When Cu14 H16 Hf1 Ni15 (P4, #75) is calculated with DFT-HSE06, the calculated band gap is 0.0 eV. We ran DFT-r2SCAN on a neutral La monovacancy (V(La)) in La10 N2 Na8 S17 (Cm, #8) and found that its vacancy-induced Δμ_tot is 1 μ_B. When Al1 Cl6 Ga1 (P3̄1m, #162) is calculated with r2SCAN+rVV10, the magnetic moment per atom is 0.0 μ_B/atom. When Ca2 O6 Sc1 Ta1 (R3, #146) is calculated with DFT-r2SCAN, the magnetic moment per atom is 0.0 μ_B/atom.